Simulation summary

p(2×2) asymmetric-dimer phase of clean Si0.5Ge0.5(100), C atom (bonded to 2 O, and to Ge of the surface) of intact adsorbed CO2, coverage 0.82 per nm² by r2SCAN+rVV10 (remark: one random arrangement of the alloy) → shortest C-O bond distance 1.18 Å, longest C–O bond length 1.37 Å, adsorbate–substrate bond distance d(C–Ge) 2.08 Å, height relative to the topmost heavy atom of the surface before adsorption 1.4 Å
clean (111) surface of platinum, C atom (bonded to 2 O and C) of intact adsorbed acetic acid, coverage 0.94 per nm² by r2SCAN+rVV10 → shortest C-O bond distance 1.24 Å, longest C–O bond length 1.30 Å, length of the C–C bond 1.49 Å, height relative to the topmost heavy atom of the surface before adsorption 3.1 Å